DFT results

1. monoclinic HfO₂ (space group No. 14), Pb_Hf defect, net spin moment: 1 μB for charge -1, 0 μB for charge -2: DD-r2SCAN (remark: one charge is never the lowest (negative U); the host also self-traps holes; such values missed their lab check) vertical PL energy, valence band hole captured by the defect at q = -2 2.47 eV, Franck-Condon photoionization energy for hole release from charge -1 4.64 eV